* adsorbed Bi monomer at a type-B step (triangular microfacet) on Ti(0001): DFT (PBEsol) adatom energy at the step bottom relative to the terrace -0.455 eV
* adsorbed Pd monomer at a type-B step (triangular microfacet) on Ag(111): r2SCAN+rVV10 adatom energy at the step bottom relative to the terrace -0.841 eV
* single Au adatom at a square-microfacet (A-type) step on the Zn(0001) surface: DFT (PBEsol) adatom energy at the step bottom relative to the terrace -1.067 eV
* single Zr adatom at a square-microfacet (A-type) step on the Pt(111) surface: RPBE (remark: the adatom is metastable, as it's lower once it enters or rearranges the surface) adatom energy at the step bottom relative to the terrace -1.292 eV